| crystal | system | theory | Bader charge on Bi for defect charge state q = +2 [e] | Bader charge on Bi for defect charge state q = +1 [e] | Bader charge on Bi for defect charge state q = 0 [e] |
|---|---|---|---|---|---|
| c-boron nitride | substitutional Bi on the B site (BiB) | r2SCAN meta-GGA | 2.23 | 1.94 | 1.69 |